DFT results

Compound & Case & Theory & Result \\
\hline
transition state on the gas-phase abstraction pathway from MoO2Cl2 + H to MoO2Cl + HCl & doublet path & ωB97X-D3(BJ) & unsigned imaginary frequency νi 348 cm-1; Mo–H bond length (additional bond between the reactants) 2.10 Å; Mayer bond order of the additional Mo–H bond between the two reactants 0.32; Hirshfeld fragment charge (first reactant) -0.08 e; spin density summed over the first reactant's atoms 0.42 \\
TS(MoCl5 + SiH2Cl2 → Mo(SiHCl2)Cl4 + HCl, gas-phase silylation) & doublet path & ωB97X-V & unsigned imaginary frequency νi 651 cm-1; Mo–H bond length (additional bond between the reactants) 1.91 Å; Mayer bond order of the additional Mo–H bond between the two reactants 0.22; Hirshfeld fragment charge (first reactant) -0.11 e; spin density summed over the first reactant's atoms 1.05 \\
transition state of the gas-phase reaction Si(CH3)3(NHSi(CH3)3) + SiF(OSiH3)3 → SiF(CH3)3 + Si(CH3)3(NHSi(OSiH3)3) & singlet path; second reactant: a molecular model of a fluoride; surface modeled: silica & ωB97X-D3(BJ) & unsigned imaginary frequency νi 112 cm-1; Hirshfeld fragment charge (first reactant) 0.17 e \\
transition state of the gas-phase ligand exchange Pt(CH3)2(cod) + AlH3 → PtH(CH3)(cod) + AlH2(CH3) & singlet path, step 1 of 2; cod: 1,5-cyclooctadiene & ωB97X-D3(BJ) & unsigned imaginary frequency νi 126 cm-1; Pt–Al bond length (additional bond between the reactants) 2.66 Å; Mayer bond order of the additional Pt–Al bond between the two reactants 0.35; Hirshfeld fragment charge (first reactant) 0.29 e \\
transition state on the gas-phase abstraction pathway from MoO2Br2 + H to MoO2Br + HBr & doublet path & ωB97X-D3(BJ) & unsigned imaginary frequency νi 315 cm-1; Mo–H bond length (additional bond between the reactants) 1.88 Å; Mayer bond order of the additional Mo–H bond between the two reactants 0.50; Hirshfeld fragment charge (first reactant) 0.00 e; spin density summed over the first reactant's atoms 0.73 \\
TS(Al(CH3)3 + SiHCl3 → Al(SiCl3)(CH3)2 + CH4, gas-phase silylation) & singlet path & ωB97X-D3(BJ) & unsigned imaginary frequency νi 1307 cm-1; Al–H bond length (additional bond between the reactants) 1.68 Å; Mayer bond order of the additional Al–H bond between the two reactants 0.26; Hirshfeld fragment charge (first reactant) 0.07 e \\
transition state of the gas-phase reaction Si(CH3)3(NHSi(CH3)3) + SiH(OSiH3)3 → Si(CH3)3(Si(OSiH3)3) + Si(CH3)3(NH2) & singlet path; second reactant: a molecular model of a hydride; surface modeled: silica & ωB97X-D3(BJ) & unsigned imaginary frequency νi 160 cm-1; Hirshfeld fragment charge (first reactant) 0.40 e \\
transition state of the gas-phase reaction Si(CH3)2(N(CH3)2)2 + Si(NH2)4 → Si(CH3)2(NH2)(N(CH3)2) + Si(NH2)3(N(CH3)2) & singlet path, step 1 of 2; second reactant: a molecular model of an amino group; surface modeled: silicon nitride & ωB97X-D3(BJ) & unsigned imaginary frequency νi 145 cm-1; Hirshfeld fragment charge (first reactant) 0.08 e \\
transition state of the gas-phase reaction Hf(CH3O)(MeCp)2(CH3) + HOSiH2OSiH2OH → Hf(OSiH2OSiH2OH)(CH3O)(MeCp)(CH3) + MeCpH & singlet path; second reactant: a molecular model of a pair of neighbouring silanols; surface modeled: silica; MeCpH: 1-methylcyclopentadiene & ωB97X-D3(BJ) & unsigned imaginary frequency νi 1216 cm-1; Hirshfeld fragment charge (first reactant) 0.17 e \\
TS(TaF5 + Si2Cl6 → Ta(SiCl3)F4 + SiCl3F, gas-phase silylation) & singlet path & ωB97X-D3(BJ) & unsigned imaginary frequency νi 105 cm-1; Ta–Cl bond length (additional bond between the reactants) 2.57 Å; Mayer bond order of the additional Ta–Cl bond between the two reactants 0.50; Hirshfeld fragment charge (first reactant) 0.03 e \\
WO2Cl2 + N2H4 → WO2(NH2NH)Cl + HCl TS (protolysis, gas phase) & singlet path & ωB97X-D3(BJ) & unsigned imaginary frequency νi 559 cm-1; Hirshfeld fragment charge (first reactant) -0.29 e \\
gas-phase insertion transition state [WOF4···SiCl2]‡ leading to WO(SiCl2F)F3 & singlet path & ωB97X-D3(BJ) & unsigned imaginary frequency νi 275 cm-1; Hirshfeld fragment charge (first reactant) -0.07 e \\